Simulation summary

Formula, Symmetry, Method, Formation energy per atom [eV/atom], measured
trizinc bis(orthophosphate) (Zn3(PO4)2), No. 2, DFT-r2SCAN, -2.12, Zn3(PO4)2 (phase not stated): formation enthalpy -2899.5 kJ/mol (298 K)
Sc4Ir2Cu3, No. 164, DFT-r2SCAN, -0.58, -
Ag2NiCl6, Pnnm, r2SCAN+U, -0.65, -
VCoRhZn, No. 99, DFT-r2SCAN, -0.31, -
TlBiCdTe3, No. 11, r2SCAN+rVV10, -0.37, -
Ca5Cu2Rh2O12, P1, DFT-r2SCAN, -1.93, -
ScVPd6, No. 123, DFT-r2SCAN, -0.58, -
LaCeY2N4, No. 10, DFT-r2SCAN, -1.75, -